First-principles data

r²SCAN predicts that cobalt iridium antimonide (Co3IrSb12) (R-3) has an E_form of -0.20 eV/atom.
r2SCAN+rVV10 predicts that the Sr-In-Bi compound SrIn2Bi (P4/mmm) has a spectral extent of optical hyperbolicity of 0.00 eV and an average interband dielectric loss factor ε″ over the 800–2500 nm band of 53.